1. LaTiO3 (lanthanum titanium trioxide) in C2/m: AM05 DOS near EF (about ±0.2 eV) 0.276 states/eV per atom
2. FeNb5 in Cmmm: MEAM (force field) volume 16.8 Å3/atom
3. Nb5Ge in Cmmm: r²SCAN formation energy -0.19 eV/atom
4. NiRb2S2 in Immm, As_S, 6.25% As substitution: HSE cell length a 3.472 Å, lattice parameter b 7.376 Å, c-axis length 9.902 Å, doped-site bond distance d_avg, averaged over the 2 nearest neighbours 2.286 Å, relative change in volume per atom 1.086 %
5. CdTlBr3(010) slab in Pnma, 6.1-Å-thick slab: PET-OMAD-S (machine-learned potential) γ_surf 0.19 J m-2
6. PtPd2Ge2(010) slab in Cmc21, 13.6-Å-thick slab: SevenNet-l3i5 (machine-learned potential) γ_surf 0.80 J m-2
7. HgCs in P-1: optPBE-vdW DOS near EF (about ±0.4 eV) 0.725 states/eV per atom
8. Ca3STe2 in P63/mmc: DD-RSH-CAM calculated widest band gap in the vicinity of the Fermi level 2.909 eV, calculated highest occupied to lowest unoccupied eigenvalue gap 2.909 eV
9. ZnTi4Ge7 in I-4m2: HLE17 DOS near EF (about ±0.4 eV) 0.460 states/eV per atom
10. TlYGeBr6(11-20) slab in P312, 3.6-Å-thick slab: mBEEF (remark: doubtful: it includes the strain energy of another functional's geometry) γ_surf 0.17 J m-2
11. Ta5Sb4(001) slab in I4/m, 3.5-Å-thick slab: HISS (remark: doubtful: it includes the strain energy of another functional's geometry) γ_surf 1.71 J m-2
12. ordered Cd0.5Hg0.5S0.25Se0.75(11-20) slab in P3m1, 10.7-Å-thick slab: MS-PBEl E_vac − E_CBM 4.41 eV
13. L12 CrPt3 in Pm-3m, Bi substituting for Pt, 1 in 24: WC (remark: doubtful) total spin magnetic moment of the cell 24.1 μ_B
14. In3Ag8(100) slab in C2/m, 4.5-Å-thick slab: r²SCAN workfunction 4.10 eV
15. RhTi3Hf2 in R-3m, Co_Rh, 1/4 substitution: LDA DOS near EF (about ±0.4 eV) 1.214 states/eV per atom
16. ordered Ga0.2Al0.8P0.4As0.6(100) slab in I-4m2, 7.9-Å-thick slab: r²SCAN calculated band-gap energy 1.53 eV
17. low-temperature orthorhombic NiLa2O4, P_O (next to 2 Ni), 12.5% P substitution: MGGAC DOS near EF (about ±0.4 eV) 0.205 states/eV per atom, degree of spin polarisation around EF -52.63 %, total spin magnetic moment of the cell 3.502 μ_B, largest atomic spin magnetic moment 1.395 μ_B
18. VOF (vanadium(III) oxyfluoride) in P41212, (001)-oriented surface, 6.1-Å-thick slab: WC (remark: doubtful) workfunction 3.92 eV
19. VTa5CN5 in P3m1, W_V, 1/4 substitution: r2SCAN+rVV10+SOC (remark: doubtful: it includes the strain energy of another functional's geometry) substitutional energy 1.25 eV
20. Al3Ga4P7 in Imm2, Si_Ga (site 1 of 2), 1/8 substitution: MACE-MPA-0 (machine-learned potential) substitutional energy 0.90 eV
21. CuNb2(101) slab in I4/mcm, 9.5-Å-thick slab: LDA (remark: doubtful: it includes the strain energy of another functional's geometry) γ_surf 2.65 J m-2
22. Cs2LiBi in Cmcm, neutral Bi vacancy, 32-atom cell: r2SCAN+rVV10 (remark: doubtful) total spin magnetic moment of the cell 1 μ_B
23. TiMo2TaS8 in P-6m2, Fe substituting for Mo, 1 in 6: rVV10 cell length a 3.291 Å, c-axis length 24.38 Å, doped-site bond distance d_avg, averaged over the 6 nearest neighbours 2.358 Å, relative change in volume per atom -0.652 %
24. Ti2Se3 in P21/m, neutral Ti vacancy (site 2 of 2), 30-atom cell: AM05 DOS near EF (about ±0.4 eV) 0.637 states/eV per atom